First-principles data

At the PBEsol level, the open step along [11-2] on the (111) surface of Cu in Fm-3m (unreconstructed, one layer high) (remark: the same calculation in r2SCAN+rVV10 missed its lab check) shows a step energy ratio β/β_B (per unit length, B = close-packed step with a triangular microfacet) of 1.18 and a formation energy per unit step length extrapolated to the non-interacting step limit from terrace widths between 5.0 and 12.6 Å of 138.8 meV/Å.
At the r2SCAN+rVV10 on rescaled PBEsol geometries level, the open ledge with line direction [11-2] on the (111)-oriented surface of Al3Sc (L12 structure, unreconstructed, one layer high) (remark: this method missed its lab check) shows a ratio of step energies (this one's per length to that of the A step (close-packed, with a square microfacet)) of 1.58.
At the r2SCAN+rVV10 on rescaled PBEsol geometries level, the step along [010] on the (100) surface of Al in Fm-3m (unreconstructed, one layer high) (remark: this method missed its lab check; not converged with the slab's thickness or the k-mesh) shows a step energy per unit length normalized to that of the step along [011] of 1.29 and a formation energy per unit step length extrapolated to the non-interacting step limit from terrace widths between 6.0 and 14.1 Å of 69.2 meV/Å.